Simulation summary

| formula | symmetry | system | functional | remark | result |
|---|---|---|---|---|---|
| V2MoP12 | #15 | - | DFT (PBE) | - | unit-cell edge length a 16.32 angstrom; lattice parameter b 5.876 angstrom; c 10.79 angstrom; lattice parameter β (conventional cell) 115.4 ° |
| Nb5C2N3 | R-3m | at 8 GPa | DFT (PBEsol) | - | N(E) within ~0.2 eV of EF 0.425 states/eV per atom |
| CaIn | #221 | +2% axial strain in the [111] direction | DFT (r2SCAN) | - | N(E) within ~0.2 eV of EF 0.448 states/eV per atom; ⟨vF⟩ 9.590 10⁵ m/s; energy relative to the unstrained structure 2.672 meV/atom; σ (uniaxial, tension positive) 1.549 GPa |
| KLaTi2O6 | #38 | -1% (001) biaxial strain | vdW-DF-C09 | - | energy relative to the unstrained structure 2.887 meV/atom; average in-plane stress (tensile positive) -4.032 GPa |
| TiHf | Pmm2 | +1% uniaxial strain along [100] | PET-OMat-S (machine-learned potential) | - | energy relative to the unstrained structure 0.895 meV/atom; σ (uniaxial, tension positive) 1.473 GPa |
| W2SeTe3 | P-6m2 | P3m1 order with 0% unlike pairs | DFT (r2SCAN) | doubtful: it includes the strain energy of another functional's geometry | energy per atom referenced to the P3m1-ordered phase with 7% unlike pairs 2.357 meV/atom |
| PbGe7 | #25 | - | DFT (LDA) | - | volume 24.1 Å^3/atom |
| BaSrIn2O5 | #9 | +1% axial strain in the [100] direction | DFT (PBE) | - | distance from indium to the furthest atom in its first coordination sphere 2.379 angstrom; average transverse strain -0.334 % |
| NiGeSe2 | P4mm | - | rVV10 | - | ⟨vF⟩ 4.446 10⁵ m/s |
| H2SeO4 | #19 | under uniaxial strain of +1% in the [010] direction, other dimensions fixed | DFT (LDA) | doubtful | mh* (harmonic average over directions) 4.399 m_e |
| Fe2Co2Ni3 | I4mm | - | DFT (LDA) | doubtful: it includes the strain energy of another functional's geometry | formation energy from the elements 0.05 eV per atom |
| Ga2AlN3 | #156 | - | DFT (PBEsol) | - | electron effective mass m* 0.20 m_e |
| In4GaYN6 | Cm | - | PET-MAD-S 1.6 (machine-learned potential) | - | compression modulus 137 GPa |
| MgGeN2 | R3m | - | vdW-DF-cx | - | volume 12.4 Å^3/atom |
| demicheleite-(Br) (BiSBr) | Pnma | -4.5% biaxial strain in the (100) plane, other dimensions held | PBE+D3(BJ) | - | mean nearest-neighbour (NN) spacing 2.770 angstrom; shortest bond length from S to its first coordination sphere 2.647 angstrom; distance from sulfur to the furthest atom in its first coordination sphere 2.680 angstrom |
| LiYS2 | R-3m | on the lattice of LiScS2 | DFT (PBEsol) | - | compression modulus 88 GPa |